Computed values

[r²SCAN] BaY₂Si₂O₇F₂ (space group #2): C45 = 7.9 GPa, C46 = -3.7 GPa, C56 = -7.6 GPa
[r²SCAN] Ca₂TiSn₂O₈ (space group #12): C11 = 194 GPa, C12 = 66.3 GPa, C13 = 82.0 GPa, C22 = 249 GPa, C23 = 110 GPa, C33 = 189 GPa